Compound	Symmetry	Case	Functional	Remark	Result
high-BaSi₂O₅	-	substitutional chlorine on the oxygen site, site 8f at 0.23 0.01 0.91	HSE06	-	transition level ε(-/+) measured from the VBM 4.82 eV; transition level ε(-/+) measured down from the CBM 1.75 eV
bixbyite In2O3	Ia-3	N on O's site next to a vacancy of O	PBE0	the host may rearrange around N_O–v_O(+4)	transition level ε(+/4+) measured from the VBM 1.35 eV
Rb2Na3ReO6	C2/m	Na on Rb's site	DD-RSH-CAM	-	transition level ε(+/2+) measured from the VBM 2.34 eV; transition level ε(+/2+) measured down from the CBM 2.88 eV; transition level ε(0/+) measured from the VBM 2.70 eV; donor ionization energy (0/+) 2.52 eV; acceptor ionization energy (-/0) 4.49 eV; transition level ε(-/0) measured down from the CBM 0.73 eV
Y₂Te₃	#166	yttrium vacancy defect	r2SCAN+rVV10 with HSE06 band edges	further charges may be stable	transition level ε(2-/+) measured from the VBM 0.62 eV; transition level ε(2-/+) measured down from the CBM 0.89 eV; transition level ε(3-/2-) measured from the VBM 1.01 eV; transition level ε(3-/2-) measured down from the CBM 0.50 eV